DFT results

crystal, space group, system, theory, "distance from N to its nearest atom (in the bulk, charge 0) [Å]", "Löwdin charge of N (in the bulk, charge 0) [e]", "relaxation volume (in the bulk, charge 0) [Å³]"
boron monoarsenide, "F-43m, no. 216", "N_As at the B core of the 90° Shockley partial dislocation, Burgers vector 1/6⟨112⟩, line along ⟨110⟩, glide plane (111), core structure: glide set, with the double-period reconstruction, one defect per 13.5 Å of line", DFT (r2SCAN), 1.72, -0.29, -18.4